First-principles data

Task: estimate the MACE-MPA-0 (machine-learned potential) result for SrCaCo₄Ga₄ (space group P2/c, monoclinic) ((2,2) superlattice).
Answer: E_form -0.23 eV/atom

Q: What does BLYP+D3 give for Ba₃GeO (space group Pm3̄m, cubic) (remark: doubtful: it includes the strain energy of another functional's geometry)?
A: The E_form is -1.60 eV/atom.